DFT results

Crystal  Case  Method  Remark  Result
amorphous InGaZnO₄ generated with a cooling rate of 270 K/ps  Zn atom (bonded to 4 O at 1.90 to 2.05 Å), quenched, defect-free, sample ID 2  HSE06 on r2SCAN geometries  such values missed their lab check; a learned potential made the glass  quadrupole coupling C_Q of ⁶⁷Zn -20.3 MHz
amorphous SiO₂ with 4.1×10¹⁴ OH/cm²  reaction O-H* + Ge2H6 → O-GeH3* + GeH4, in-plane cell area 1.45 nm²  rev-vdW-DF2//r2SCAN+rVV10  not checked against measurements; one patch of a glass that a learned potential made; the slab has a lower form  reaction energy (from the separated reactants to the adsorbed products) -0.38 eV; reaction energy (from the separated reactants to the separated products) -0.07 eV; desorption energy of the gaseous product 0.31 eV